According to DD-PBE0 on HSE06 geometries, an Os-for-Zr substitution (Os_Zr) in monoclinic zirconium oxide (charge -3, spin 1/2, about C1 symmetry, nucleus: Os with 4 O at 1.97 to 2.09 Å and 1 Zr at 2.64 Å, part of the defect and with the most spin) (remark: transition-metal guests' couplings missed their lab check; this charge is never the stable one; much of the isotropic part may be the PAW potential's error; the PAW potential made test molecules' isotropic parts too large; the orbital term is left out, and may be large; the isotropic part lacks core polarization) has an isotropic ¹⁸⁹Os hyperfine coupling a of -311 MHz.